DFT results

Ir₃Ga [Fm3̄m, #225]
functional: DFT-PBEsol
magnetization M: 0.1 μB per atom

Fe₃Co₃Pt₂ [P4mm, #99]
functional: MACE-MPA-0 (machine-learned potential)
remark: without LO-TO splitting
ω_max(Γ): 241 cm-1